InZnLa$_6$ [I4/mmm, No. 139] / SOGGA (remark: doubtful: it includes the strain energy of another functional's geometry) / formation energy from the elements: -0.15 eV atom⁻¹